non-crystalline InGaZnO$_{4}$ formed by cooling at 270 kelvin per picosecond, In atom (bonded to 5 O at 2.06 to 2.29 Å), no defects, quench #8 by HSE06 on r2SCAN geometries (remark: such values missed their lab check, which had only other elements; a learned potential made the glass) -> ¹¹⁵In quadrupolar coupling constant C_Q 207 MHz